{"formula": "wurtzite-type AlN(0001) layer contacted on both sides by grounded RuAl(110) electrodes", "case": "8 cation planes thick, CsCl-type RuAl strained to fit the film, abrupt single-domain model, polarized from bottom to top, with one N moved from the film's outermost layer into the electrode at the top interface, one per 83 Å², neutral cell, planes counted from the interface that the polarization points away from", "xc": "r2SCAN+rVV10", "remark": "not checked against measurements; the electrode is strained by up to 6.2%; an electrode reconstructed", "local density of states at the Fermi energy in cation plane 7 [per eV per cation]": 0.0048, "local density of states at the Fermi energy in cation plane 8 [per eV per cation]": 0.022}
{"formula": "a shorted capacitor of tetragonal (P4mm) BaTiO3 (001) on SrO-ended SrRuO3(001) and under Pd(001)", "case": "17 cation planes thick, ending in TiO2, cubic perovskite SrRuO3 and fcc Pd strained to fit the film, abrupt single-domain model, polarized away from the top interface, planes counted from the interface that the polarization points away from", "xc": "r2SCAN+rVV10", "remark": "not checked against measurements", "local density of states at the Fermi energy in cation plane 7 [per eV per cation]": 2.6e-05, "local density of states at the Fermi energy in cation plane 8 [per eV per cation]": 3.2e-07, "local density of states at the Fermi energy in cation plane 9 [per eV per cation]": 4.7e-06, "local density of states at the Fermi energy in cation plane 10 [per eV per cation]": 1.7e-07, "local density of states at the Fermi energy in cation plane 11 [per eV per cation]": 2.9e-05, "local density of states at the Fermi energy in cation plane 12 [per eV per cation]": 1.9e-06}